Calculations on BaTa$_5$Ni$_3$ (C2/m) with the learned potential PET-OMat, at its own relaxed structure and not DFT's yield a formation energy from a machine learning potential at its own optimized geometries of -0.193 eV atom⁻¹.